{"compound": "amorphous In-Ga-Zn oxide (In:Ga:Zn = 2:1:2)", "system": "Ga atom (bonded to 4 O; 3.10 Å from the defect) at interstitial H (charge -1; as H on metal; nearest metals Zn at 1.7 Å, Ga at 2.0 Å, Zn at 2.0 Å, Ga at 3.1 Å and Zn at 3.2 Å)", "method": "r²SCAN", "remark": "not checked against measurements; a learned potential made the glass; usually not the lowest form at this charge; without the cell's charged background, about 0.2 eV higher per unit of positive charge; with the core hole its sign may differ", "initial-state ΔBE(Ga 1s) vs. the Ga mean in the defect-free film [eV]": -0.12, "initial-state chemical shift of the Ga 1s XPS binding energy from the same atom's defect-free value [eV]": -0.02}